1. a-InGaO (In:Ga = 1:5), Ga atom (bonded to 4 O; to 5 O without the defect; 2.95 Å from the defect) at an O vacancy with two H 4.2 and 7.2 Å away (charge +2; as one H on metal and a hydroxyl; the missing O was bonded to 3 Ga; the metals nearest to the vacant site are Ga at 1.9 Å, Ga at 2.2 Å, Ga at 2.3 Å, Ga at 3.0 Å and Ga at 3.0 Å): HSE06 on r2SCAN geometries (remark: such values missed their lab check; a learned potential made the glass) ⁷¹Ga NMR quadrupolar coupling parameter C_Q 23.5 MHz
2. amorphous oxide with a metal composition of In:Ga:Zn = 5:1:6, Ga atom (bonded to 4 O; 2.77 Å from the defect) at interstitial H (charge -1; as a hydroxyl; nearest metals Zn at 2.6 Å, In at 2.7 Å, Ga at 2.8 Å, In at 2.9 Å and In at 2.9 Å): LAK on r2SCAN geometries (remark: such values missed their lab check; a learned potential made the glass; it may ionize in a larger cell; metals trap two of the electrons, and in HSE06 such forms are almost never as stable as charge +1) ⁷¹Ga NMR quadrupolar coupling parameter C_Q 13.8 MHz
3. a-GaZnO (Ga:Zn = 2:1), Ga atom (bonded to 4 O; 4.00 Å from the defect) at interstitial H (charge +1; as a hydroxyl; nearest metals Ga at 2.3 Å, Zn at 2.6 Å, Zn at 2.6 Å, Ga at 3.0 Å and Zn at 3.3 Å): DFT (r2SCAN) (remark: such values missed their lab check; a learned potential made the glass) ⁷¹Ga NMR quadrupolar coupling parameter C_Q -15.8 MHz, asymmetry ηQ of the quadrupole coupling tensor 0.76
4. a-GaZnO (Ga:Zn = 1:1), Ga atom (with a share of the trapped electrons; neighbours O at 1.87, 1.92 and 1.94 Å; nearest metal Ga at 2.46 Å; 4.96 Å from the defect) at interstitial H (charge -1; as a hydroxyl; nearest metals Zn at 2.4 Å, Zn at 2.5 Å, Ga at 2.6 Å, Ga at 2.8 Å and Zn at 3.0 Å): DFT (r2SCAN) (remark: such values missed their lab check; a learned potential made the glass; metals trap two of the electrons; includes a lasting rearrangement of the glass; the sign means little, as η is near 1) ⁷¹Ga NMR quadrupolar coupling parameter C_Q 27.1 MHz, asymmetry ηQ of the quadrupole coupling tensor 0.89
5. a-GaZnO (Ga:Zn = 1:5), Ga atom (bonded to 4 O; 3.70 Å from the defect) at interstitial H (charge -1; as H on metal; nearest metals Zn at 1.6 Å, Zn at 1.7 Å, Zn at 2.5 Å, Zn at 3.0 Å and Ga at 3.0 Å): LAK on r2SCAN geometries (remark: such values missed their lab check; a learned potential made the glass; usually not the lowest form at this charge; includes a lasting rearrangement of the glass) ⁷¹Ga NMR quadrupolar coupling parameter C_Q -12.6 MHz
6. amorphous oxide with a metal composition of In:Ga:Zn = 2:1:3, Ga atom (bonded to 4 O; 3.03 Å from the defect) at interstitial H (charge +1; as a hydroxyl; nearest metals Ga at 2.4 Å, Zn at 2.6 Å, Zn at 2.7 Å, In at 2.7 Å and Ga at 3.0 Å): DFT (r2SCAN) (remark: such values missed their lab check; a learned potential made the glass) ⁷¹Ga NMR quadrupolar coupling parameter C_Q 17.0 MHz, asymmetry ηQ of the quadrupole coupling tensor 0.69
7. amorphous Ga-Zn oxide (Ga:Zn = 5:1), Ga atom (with a share of the trapped electrons; neighbours O at 1.80, 1.90 and 1.96 Å; nearest metal Ga at 2.35 Å; 1.77 Å from the defect) at an O vacancy holding one H (charge -1; as H on metal; the missing O was bonded to 3 Ga; nearest metals Ga at 1.8 Å, Ga at 1.8 Å, Ga at 1.9 Å, Zn at 3.6 Å and Ga at 3.6 Å): DFT (r2SCAN) (remark: such values missed their lab check; a learned potential made the glass; metals trap two of the electrons) ⁷¹Ga NMR quadrupolar coupling parameter C_Q -27.5 MHz, asymmetry ηQ of the quadrupole coupling tensor 0.58
8. a-GaZnO (Ga:Zn = 1:2), Ga atom (neighbours O at 1.80, 1.87, 1.89 and 1.89 Å; nearest metal Zn at 2.96 Å; 3.85 Å from the defect) at interstitial H (charge +1; as a hydroxyl; nearest metals Zn at 2.4 Å, Zn at 2.5 Å, Ga at 2.6 Å, Zn at 2.7 Å and Ga at 3.4 Å): DFT (r2SCAN) (remark: such values missed their lab check; a learned potential made the glass; includes a lasting rearrangement of the glass) ⁷¹Ga NMR quadrupolar coupling parameter C_Q -11.9 MHz, asymmetry ηQ of the quadrupole coupling tensor 0.86
9. amorphous oxide with a metal composition of In:Ga:Zn = 1:4:1, Ga atom (neighbours O at 1.85, 1.86, 1.89 and 1.93 Å; nearest metal Ga at 2.87 Å; 2.38 Å from the defect) at interstitial H (charge +1; as a hydroxyl; nearest metals Ga at 2.4 Å, Ga at 2.6 Å, In at 2.6 Å, Zn at 2.8 Å and In at 3.3 Å): LAK on r2SCAN geometries (remark: such values missed their lab check; a learned potential made the glass; includes a lasting rearrangement of the glass; the sign means little, as η is near 1) ⁷¹Ga NMR quadrupolar coupling parameter C_Q 17.8 MHz, asymmetry ηQ of the quadrupole coupling tensor 0.86
10. amorphous In-Ga oxide (In:Ga = 2:1), Ga atom (bonded to 4 O; 3.60 Å from the defect) at an O vacancy holding one H (charge +1; as H on metal; the missing O was bonded to 4 In; nearest metals In at 2.2 Å, In at 2.2 Å, In at 2.5 Å, In at 2.6 Å and Ga at 3.6 Å): DFT (r2SCAN) (remark: such values missed their lab check; a learned potential made the glass) ⁷¹Ga NMR quadrupolar coupling parameter C_Q 8.5 MHz, asymmetry ηQ of the quadrupole coupling tensor 0.78
11. amorphous oxide with a metal composition of In:Ga:Zn = 1:2:1, Ga atom (bonded to 4 O; 3.78 Å from the defect) at an O vacancy (charge +2; the missing O was bonded to 1 In and 2 Ga; nearest metals Ga at 2.1 Å, Ga at 2.3 Å, In at 3.2 Å, In at 3.4 Å and Ga at 3.5 Å): DFT (r2SCAN) (remark: such values missed their lab check; a learned potential made the glass; the structure isn't a minimum in HSE06; includes a lasting rearrangement of the glass) ⁷¹Ga NMR quadrupolar coupling parameter C_Q 15.4 MHz, asymmetry ηQ of the quadrupole coupling tensor 0.64
12. amorphous In-Ga-Zn oxide (In:Ga:Zn = 5:1:3), Ga atom (bonded to 5 O at 1.84 to 1.99 Å), defect-free, quenched sample 5: DFT (r2SCAN) (remark: such values missed their lab check; a learned potential made the glass; the sign means little, as η is near 1) ⁷¹Ga NMR quadrupolar coupling parameter C_Q -10.7 MHz, asymmetry ηQ of the quadrupole coupling tensor 0.95